Simulation summary

compound & symmetry & functional & result \\
\hline
monoclinic Y$_{2}$Co$_{3}$Al$_{9}$ & C2/c & r2SCAN meta-GGA & Y 4d projected DOS at the Fermi level (states/eV per Y atom) 0.61; Co 3d projected DOS at the Fermi level (states/eV per Co atom) 0.71; Al 3p projected DOS at the Fermi level (states/eV per Al atom) 0.21 \\
ZrCrAs & P-62m & r2SCAN meta-GGA & R at λ = 450 nm 51 %; R at λ = 550 nm 53 %; R at λ = 633 nm 51 %; R at λ = 650 nm 50 % \\